Compound; Symmetry; Case; Theory; Result; expt.
Cr3 Mo1; Fm-3m; -; PET-OMAD-S (machine-learned potential); "polycrystalline transverse sound velocity 3.275 km/s; Debye characteristic temperature from elastic data 474.9 K"; -
NaInSe2; R-3m; -1.2% biaxial strain in the (0001) plane; PBEsol; "polycrystalline transverse sound velocity 2.251 km/s; Debye characteristic temperature from elastic data 260.5 K"; -
B1 In1 P1 Sb1; R3m; -; vdW-DF-C09; "polycrystalline transverse sound velocity 2.910 km/s; Debye characteristic temperature from elastic data 342.7 K"; -
Au1 Mg4 Rh3; Im-3m; -; PET-OMAD-S (machine-learned potential); "polycrystalline transverse sound velocity 2.524 km/s; Debye characteristic temperature from elastic data 339.8 K"; -
K7NaS4; P-43m; -; PET-OMAD-S (machine-learned potential); "polycrystalline transverse sound velocity 2.290 km/s; Debye characteristic temperature from elastic data 240.7 K"; -
Hf1 Ni2 Sn2 Ti1; P-4m2; -; PBEsol; "polycrystalline transverse sound velocity 2.929 km/s; Debye characteristic temperature from elastic data 372.6 K"; -
Al1 In1 O3; R3m; biaxially strained by +1.2% in the (0001) plane; PBEsol; "polycrystalline transverse sound velocity 3.878 km/s; Debye characteristic temperature from elastic data 579.2 K"; -
C2 Si1 Ti1; P-4m2; biaxially strained by -3% in the (110) plane; PBEsol; "polycrystalline transverse sound velocity 4.254 km/s; Debye characteristic temperature from elastic data 635.6 K"; -
Ag3 Cu1 I4; P-43m; -; vdW-DF; "polycrystalline transverse sound velocity 0.921 km/s; Debye characteristic temperature from elastic data 92.93 K"; -
Mg1 Se2 Zn1; P3m1; biaxially strained by -1% in the (0001) plane; PBEsol; "polycrystalline transverse sound velocity 2.095 km/s; Debye characteristic temperature from elastic data 243.6 K"; -
ZnCdS2; P-4m2; -; LDA; "polycrystalline transverse sound velocity 2.333 km/s; Debye characteristic temperature from elastic data 281.9 K"; -
platinum monosulfide; P4_2/mmc; +1% axial strain in the [001] direction; PBEsol; "polycrystalline transverse sound velocity 1.833 km/s; Debye characteristic temperature from elastic data 234.3 K"; -
Al1 Cu3 O6 Rh2; C2/m; -; PET-OMAD-S (machine-learned potential); "polycrystalline transverse sound velocity 2.931 km/s; Debye characteristic temperature from elastic data 441.8 K"; -
hexagonal indium(III) nitride; -; +2.4% axial strain in the [11-20] direction; PBEsol; "polycrystalline transverse sound velocity 2.807 km/s; Debye characteristic temperature from elastic data 375.1 K"; unstrained InN (wurtzite, P63mc): Debye temperature 660 K (calorimetric, calorimetry)
Mg8Pb3Ge; Pm-3m; -; PBEsol; "polycrystalline transverse sound velocity 2.338 km/s; Debye characteristic temperature from elastic data 263.3 K"; -
Y3LuPt4Sb4; P-43m; -; PBEsol; "polycrystalline transverse sound velocity 2.286 km/s; Debye characteristic temperature from elastic data 267.2 K; harmonic average of the effective mass of holes over crystal directions 0.091 m_e"; -
NaLi5Sb2; P3m1; -; PET-OMAD-S (machine-learned potential); "polycrystalline transverse sound velocity 2.554 km/s; Debye characteristic temperature from elastic data 305.1 K"; -
Li1 Ti2; P6_3/mmc; -; PBEsol; "polycrystalline transverse sound velocity 2.769 km/s; Debye characteristic temperature from elastic data 368.8 K"; -
Al2 As2 Ga1 Sb1; I-4m2; -; PBEsol; "polycrystalline transverse sound velocity 2.845 km/s; Debye characteristic temperature from elastic data 322.5 K"; -
Au1 Cu6 Pd1; Fm-3m; -; PET-OMAD-S (machine-learned potential); "polycrystalline transverse sound velocity 2.208 km/s; Debye characteristic temperature from elastic data 318.5 K"; -
Cd2STe; P-4m2; +1.5% biaxial strain in the (001) plane; PBEsol; "polycrystalline transverse sound velocity 1.666 km/s; Debye characteristic temperature from elastic data 180.6 K"; -
B2 MoW; Pm-3m; -; PET-OMAD-S (machine-learned potential); "polycrystalline transverse sound velocity 2.680 km/s; Debye characteristic temperature from elastic data 358.8 K"; -
Al3P2As; P3m1; -; PBEsol; "polycrystalline transverse sound velocity 3.921 km/s; Debye characteristic temperature from elastic data 469.2 K"; -
CuPt-type InGaP2; -; -; PBEsol; "polycrystalline transverse sound velocity 2.971 km/s; Debye characteristic temperature from elastic data 347.9 K"; -
MgZnO2; R3m; -0.75% biaxial strain in the (0001) plane; PBEsol; "polycrystalline transverse sound velocity 3.081 km/s; Debye characteristic temperature from elastic data 455.1 K"; -
Bi1 Mg3 Sb1; C2/m; -; PBEsol; "polycrystalline transverse sound velocity 1.871 km/s; Debye characteristic temperature from elastic data 208.7 K"; -
Al2 N1 P1; P-4m2; -; PET-OMAD-S (machine-learned potential); "polycrystalline transverse sound velocity 4.857 km/s; Debye characteristic temperature from elastic data 656.0 K"; -
Br4 Cs1 Rb3; Pm-3m; -; PBE; "polycrystalline transverse sound velocity 1.352 km/s; Debye characteristic temperature from elastic data 125.8 K"; -
Al2 P1 Sb1; P-4m2; -; PET-OMAD-S (machine-learned potential); "polycrystalline transverse sound velocity 3.084 km/s; Debye characteristic temperature from elastic data 352.6 K"; -
Ca1 Sr1 Te2; P4/mmm; -; PET-OMAD-S (machine-learned potential); "polycrystalline transverse sound velocity 2.215 km/s; Debye characteristic temperature from elastic data 226.7 K"; -
Ge1 O4 Sn1; I4_1md; -; PBEsol; "polycrystalline transverse sound velocity 3.812 km/s; Debye characteristic temperature from elastic data 572.5 K"; -
Si2CSn; Fmm2; +1% uniaxial strain along [001]; PBEsol; "polycrystalline transverse sound velocity 3.547 km/s; Debye characteristic temperature from elastic data 443.3 K"; -